First-principles data

| crystal | symmetry | system | theory | remark | result |
|---|---|---|---|---|---|
| hexagonal Zr5Pt3 | P6_3/mcm, no. 193 | - | r2SCAN+rVV10+SOC | - | mean density of states in a window of roughly ±0.4 eV centred on E_F 0.893 states/eV per atom |
| Ba6Sr8Ni | R-3 | - | BEEF-vdW | - | mean density of states in a window of roughly ±0.4 eV centred on E_F 1.400 states/eV per atom |
| FeB-type ZrGe | - | Ta_Zr defect, site fraction 1/16 | r2SCAN+SOC | doubtful: the average over energy may be far from the value at the Fermi level itself, and can even change the other way | mean density of states in a window of roughly ±0.4 eV centred on E_F 0.305 states/eV per atom |
| CaLaPdCu | F-43m | Sr substituting for La, 1 in 8 | r2SCAN+SOC | - | mean density of states in a window of roughly ±0.4 eV centred on E_F 0.604 states/eV per atom |
| tetragonal Au5Zn4Al | P4/mmm, no. 123 | Ag_Zn defect (next to 1 Al, 8 Au and 5 Zn), site fraction 1/16 | MS-B86bl | - | mean density of states in a window of roughly ±0.4 eV centred on E_F 0.228 states/eV per atom |
| tetragonal LaPt3B | P4mm, no. 99 | - | DFT-HSE06 | - | mean density of states in a window of roughly ±0.4 eV centred on E_F 0.120 states/eV per atom; isotropic shear modulus μ (Hill approximation) 65.47 GPa; polycrystalline Young's modulus (Hill) 174.9 GPa; elastic constant C11 253.0 GPa; elastic constant C12 151.3 GPa; elastic constant C13 131.5 GPa |
| tetragonal La2Pd4Ge3As | P4mm, no. 99 | - | optB88-vdW | - | mean density of states in a window of roughly ±0.4 eV centred on E_F 0.490 states/eV per atom |
| tetragonal Ba2InGa7 | P-4m2, no. 115 | - | vdW-DF2 | - | mean density of states in a window of roughly ±0.4 eV centred on E_F 0.301 states/eV per atom |